With WC, we obtain for MnRh₂Ti in Fm3̄m a computed Eg of 0.00 eV.
Calculations on Sr2NbSnO6 in P4/mmm with MACE-MPA-0 (machine-learned potential) yield an atomic volume of 13.8 Å3/atom.
Calculations on PdSeS in Pca2₁ (-0.8% biaxial strain in the (001) plane) with rev-vdW-DF2 yield a distance from selenium to the furthest atom in its first coordination sphere of 2.466 Å and a strain along the (001) plane normal of 2.095 %.
Calculations on Bh CoPt in P6̄m2 with LDA yield a magnetic moment of 1.07 Bohr magnetons per atom. As measured, CoPt (tetragonal, P4/mmm) has a saturation moment per atom of 1.18 μB.